Crystal  Symmetry  Case  Functional  Result
ZnMoTeO6  P21212  -  r²SCAN+rVV10  magnetic moment 0.00 μ_B/atom
La2O2Te  I4/mmm, No. 139  start: r²SCAN  G0W0 from r²SCAN  lowest direct QP gap from one-shot GW starting from r2SCAN 3.93 eV; r2SCAN-based G0W0 direct–fundamental gap difference 0.60 eV